First-principles data

amorphous InGaZnO4 quenched at 270 K/ps, In atom (neighbours O at 2.10, 2.11, 2.12, 2.12 and 2.29 Å; nearest metal Ga at 3.33 Å; 2.24 Å from the defect) at an O vacancy (charge +2; the missing O was bonded to 3 In and 1 Ga; nearest metals In at 2.0 Å, In at 2.2 Å, Ga at 2.8 Å, In at 2.8 Å and In at 3.5 Å) by r2SCAN (remark: such values missed their lab check, which had only other elements; a learned potential made the glass; the structure isn't a minimum in HSE06; includes a lasting rearrangement of the glass) => quadrupole coupling C_Q of ¹¹⁵In 173 MHz, field-gradient asymmetry η 0.86